First-principles data

Formula, Case, Theory, Remark, Initial-state Bader charge of Zn (no core hole) [e], "Zn Bader charge (core-hole state, incl. hole charge) [e]"
hydroxyl-terminated wurtzite ZnO(0001) with bridging OH at a surface density of 5.6 nm⁻², "surface Zn atom (bonded to 3 O, and to N of the adsorbate; 1.0 Å below the adsorbate-free surface's top heavy atom) beside the adsorbed product of the step O-H* + Ta(NMe2)5 → O-Ta(NMe2)4* + HNMe2, at a coverage of 0.92/nm²", r2SCAN on r2SCAN+rVV10 geometries, the slab has an unscreened polarization field; the product may have lower forms, 1.26, 1.82